Simulation summary

compound & space group & system & functional & remark & result \\
\hline
the gas-phase oxidative addition Ru(C2H5)Cp(CO) + SiH4 → RuH(C2H5)(SiH3)Cp(CO) & - & - & transition-state theory with Eckart tunneling on ωB97M-V//ωB97X-D3(BJ) & this method missed its lab check on rates; part of the path wasn't followed, so the barrier may be higher; may be far slower at low pressure & log10 of the rate constant in cm³ molecule⁻¹ s⁻¹ (100 °C, high-pressure limit) -19.2; log10 of the rate constant in cm³ molecule⁻¹ s⁻¹ (200 °C, high-pressure limit) -17.7; log10 of the rate constant in cm³ molecule⁻¹ s⁻¹ (300 °C, high-pressure limit) -16.7; log10 of the rate constant in cm³ molecule⁻¹ s⁻¹ (400 °C, high-pressure limit) -16.0 \\
Pca2_1 HfO$_{2}$ (010) slab in vacuum (8 cation layers) & - & bulk polarization along c, pristine surfaces & r²SCAN+rVV10 & the same calculation in HSE06 missed its lab check; the k-mesh can miss a band edge & ionisation energy (from the bulk band edge, mean of both faces) 7.82 eV \\
non-crystalline SiC hydrogenated to 42 at.% H (cell formula Si$_{40}$C$_{44}$H$_{60}$) & - & one triplet O2 molecule, at the bottleneck of one cell, in a ring of 9 Si and 9 C atoms, centered 1.55 Å from the nearest atom of the unperturbed glass, shortest contact O–H 1.79 Å & r²SCAN on r²SCAN+rVV10 geometries & not checked against measurements; the glass is a bond-switching model; the search can miss sites where the gas takes an electron or reacts & barrier to permeation (highest point of the easiest path through the glass, relative to the free gas) 1.78 eV; barrier to diffusion (highest point of the easiest path through the glass, relative to the lowest site) 1.89 eV \\
initially clean Ru(0001) with 5.3 H atoms added per nm² & - & recoil ejection of H from the surface, T = 0 K, cell area A = 0.76 nm², E$_{recoil}$ = 3.034 eV, outward and ⊥ surface, outermost H bound to 3 substrate Ru atoms, single trajectory & r²SCAN molecular dynamics & - & magnetic moment within the H's atomic spheres (at 2.3 fs) 0.00 μB; magnetic moment within the H's atomic spheres (at 5.06 fs) 0.00 μB; magnetic moment within the H's atomic spheres (at 9.04 fs) 0.27 μB; magnetic moment within the H's atomic spheres (at 14.02 fs) 0.34 μB \\
dissociation of gaseous SnCl$_{2}$(OH)$_{2}$⁻ into SnCl$_{2}$(OH) and OH⁻ & - & - & ωB97M-V//ωB97X-D3(BJ) & not checked against measurements & dissociation energy at 0 K 3.94 eV \\
amorphous Si$_{28}$B$_{24}$N$_{54}$C$_{8}$H$_{10}$ cell representing SiBCN with 8 at.% H & - & reaction Si-N + HF → Si-F + H-N of one molecule with one Si-N bond, at one 1.83 Å bond picked for a low product, with the attacked Si bonded to 3 N and 1 C, and the leaving N to 1 B and 2 Si at angles of 97° and 127° to the bond, at the transition state & r²SCAN+rVV10 & the glass is a bond-switching model & Bader charge of the attacked Si 2.97 e; Bader charge of the leaving N -2.18 e; Bader charge of the molecule's F -0.78 e; Bader charge of the transferred H 0.63 e \\
non-crystalline InGaZnO$_{4}$ & - & Zn atom (bonded to 5 O; to 4 O without the defect; 3.74 Å from the defect) at an O vacancy (charge +2; the missing O was bonded to 1 In and 2 Ga; nearest metals Ga at 1.9 Å, Ga at 2.2 Å, In at 2.3 Å, Zn at 2.8 Å and Zn at 2.9 Å) & HSE06 on r²SCAN geometries & such values missed their lab check; a learned potential made the glass & quadrupole coupling C_Q of ⁶⁷Zn 8.2 MHz \\
Pca2_1 ZrO$_{2}$ (001) slab in vacuum (6 cation layers) & - & 1×2 slab, polar c axis, OH⁻ and H⁺ adsorbed on the positive and negative faces respectively, 2 of each per 53 Å² cell & r²SCAN+rVV10 & not checked against measurements & surface energy (mean of both faces, relative to the crystal and free H2O at 0 K) 1.3 J/m2; energy relative to the bulk monoclinic (P21/c) phase and free H2O at 0 K 403.5 meV per cation; energy of the crystal that it was cut from relative to the bulk monoclinic (P21/c) phase 34.8 meV per cation \\
ZrC & Fm$\bar{3}$m, #225 & glide on (111) with slip vector 1/6[$\bar{1}$$\bar{1}$2] & LDA on r²SCAN geometries & not checked against measurements; the energy rises all the way to the end & unstable stacking fault energy (relaxed only along the normal) 2862 mJ/m² \\
α-cristobalite SiO2(101) with 4.9 single silanols per nm² & - & Si atom (in C3H10NOSi; bonded to O, N and C, and to O of the surface) of the adsorbed product of the step O-SiMe2(NMe2)* + H2O → O-SiMe(NMe2)(OH)* + CH4 (earlier: SiMe2(NMe2)2 binds at O-H and loses NMe2 as HNMe2), coverage 0.61 per nm² & r²SCAN ΔSCF on r²SCAN+rVV10 geometries & its lab check passed, but had no case like this; the product may have lower forms & core-level Si 2p3/2 binding energy (from the vacuum level of the adsorbate-free surface, calibrated to one measured line) 107.48 eV; core-level Si 2p3/2 binding-energy shift (relative to the substrate's own line) -1.17 eV; initial-state part of the Si 2p3/2 shift (relative to the substrate's own line) -1.05 eV; final-state (screening) part of the Si 2p3/2 shift (relative to the substrate's own line) -0.12 eV \\
gallium-doped wurtzite Al$_{0.67}$Sc$_{0.33}$N (33.3% of cation sites) & - & 0 GPa, one Sc$_{16}$Al$_{16}$Ga$_{16}$N$_{48}$ quasirandom supercell, spatially uniform +P to −P switching through P6_3/mmc & DFT (LDA) & not checked against measurements & switching barrier 116.5 meV per formula unit; energy of the reversed state relative to the start, with the dopants left in place 0.6 meV per formula unit \\
fluorinated α-Al2O3(0001), with 15.3 F per nm² & - & reaction Al* + F* + SiH4(g) → AlH* + SiH3F(g) at a top Al atom (originally bonded to 3 O and 3 F), 1.37 nm² cell & r²SCAN+rVV10 & not checked against measurements & reaction energy of the ligand's uptake 1.05 eV \\
Al$_{3}$Ti & I4/mmm, #139 & freestanding (001) thin film (t = 1.93 nm), D022 structure, 9 atomic layers, both faces Al-terminated & RPBE on rescaled r²SCAN geometries & not checked against measurements & excess energy over the bulk crystal (0 K, surplus atoms referred to Al metal) 0.119 eV/atom; excess energy per nominal surface area (0 K, surplus atoms referred to Al metal) 1.14 J/m² \\
V_O near an interface of HfO$_{2}$/SiO$_{2}$/Si(001) & - & 4.5 Å into the amorphous HfO2 from interface 2, the first interface of SiO2 with HfO2, total charge 0, reaction: the O vacancy + H2 → 2 H on its cations & r²SCAN+rVV10 + transition-state theory with a kT/h prefactor & one path at one site in one model; not checked against measurements & log10 of the zero-point-corrected forward rate per second (at 125 °C) 10.1; log10 of the zero-point-corrected forward rate per second (at 400 °C) 11.5; log10 of the zero-point-corrected reverse rate per second (at 125 °C) -10.6; log10 of the zero-point-corrected reverse rate per second (at 400 °C) -0.7 \\
clean RuAl(110) surface & - & surface Al atom (bonded to 6 Ru and 2 Al, and to F of the adsorbate; 0.2 Å above the adsorbate-free surface's top heavy atom; one of 2 alike) beside intact adsorbed TiF4, θ = 1.00 nm⁻² & PBEsol ΔSCF on r²SCAN+rVV10 geometries & its lab check passed, but had no case like this; its calibration, in a metal, may not carry over & core-level Al 2p3/2 binding energy (from the Fermi level, calibrated to one measured line) 72.38 eV \\
pristine p(2×2)-reconstructed Si(100) with buckled dimers & - & S atom (in OS; bonded to O, and to Si of the surface) of reacted SOCl2 (split into OS (on Si) and 2 × Cl (on Si)), θ = 0.85 nm⁻² & PBEsol ΔSCF on r²SCAN+rVV10 geometries & its lab check passed, but had no case like this; other products may be lower; less sure, as electrons probably drifted into a level that the hole pulls down & core-level S 2p3/2 binding energy (from the vacuum level of the adsorbate-free surface, calibrated to one measured line) 167.67 eV \\